{"formula": "1T-HfSe2", "sg": "P-3m1, trigonal", "xc": "r2SCAN+rVV10", "vibrational free energy (50 K) [meV/atom]": 25, "vibrational free energy (100 K) [meV/atom]": 20, "vibrational free energy (200 K) [meV/atom]": -3, "vibrational free energy (298 K) [meV/atom]": -37, "vibrational free energy (600 K) [meV/atom]": -185, "vibrational free energy (1000 K) [meV/atom]": -441}
{"formula": "Rb2KScF6", "sg": "I4/m", "case": "electrons", "xc": "r2SCAN + spin-orbit coupling", "Seebeck coefficient at 900 K (doping 1e+18 per cm³) [μV/K]": -610, "Seebeck coefficient at 900 K (doping 1e+19 per cm³) [μV/K]": -414, "Seebeck coefficient at 900 K (doping 1e+20 per cm³) [μV/K]": -229, "Seebeck coefficient at 900 K (doping 1e+21 per cm³) [μV/K]": -101}
{"formula": "Ga3AlN4", "sg": "Pm, monoclinic", "case": "negative charge carriers (e⁻)", "xc": "r2SCAN + spin-orbit coupling", "highest power factor over relaxation time (300 K) [×10¹⁰ W/(m K² s)]": 1.9, "highest power factor over relaxation time (600 K) [×10¹⁰ W/(m K² s)]": 5.3, "highest power factor over relaxation time (900 K) [×10¹⁰ W/(m K² s)]": 9.5}
{"formula": "CsYHgSe3", "sg": "Cmcm, orthorhombic", "xc": "r2SCAN+rVV10 and r2SCAN", "strongest infrared line [cm-1]": 135, "strongest infrared line's intensity [km/mol]": 505, "total infrared intensity [km/mol]": 1151, "highest polar longitudinal frequency [cm-1]": 216}
{"formula": "AgScMo2O8", "sg": "P-3m1, trigonal", "case": "p-type carriers", "xc": "HSE06 + spin-orbit coupling", "remark": "The holes are so heavy that they may hop rather than move in bands, which the calculation assumes", "Seebeck coefficient at 300 K (doping 1e+18 per cm³) [μV/K]": 806, "Seebeck coefficient at 300 K (doping 1e+19 per cm³) [μV/K]": 608, "Seebeck coefficient at 300 K (doping 1e+20 per cm³) [μV/K]": 409, "Seebeck coefficient at 300 K (doping 1e+21 per cm³) [μV/K]": 212}
{"formula": "Rb3SiF7", "sg": "P4/mbm, tetragonal", "case": "p-type carriers", "xc": "r2SCAN + spin-orbit coupling", "remark": "The holes are so heavy that they may hop rather than move in bands, which the calculation assumes", "Seebeck coefficient at 900 K (doping 1e+18 per cm³) [μV/K]": 876, "Seebeck coefficient at 900 K (doping 1e+19 per cm³) [μV/K]": 678, "Seebeck coefficient at 900 K (doping 1e+20 per cm³) [μV/K]": 479, "Seebeck coefficient at 900 K (doping 1e+21 per cm³) [μV/K]": 278}
{"formula": "Cu2Ge(PO4)2(OH)2·4H2O", "sg": "P2_1/c, monoclinic", "xc": "r²SCAN", "rms displacement along one axis at 298 K (Cu) [Å]": 0.096, "rms displacement along one axis at 298 K (Ge) [Å]": 0.077, "rms displacement along one axis at 298 K (H) [Å]": 0.195, "rms displacement along one axis at 298 K (P) [Å]": 0.082, "rms displacement along one axis at 298 K (O) [Å]": 0.114}
{"formula": "GaAlCr2O6", "sg": "R3", "xc": "r2SCAN+U", "remark": "without LO-TO splitting", "highest zone-center phonon [cm-1]": 698}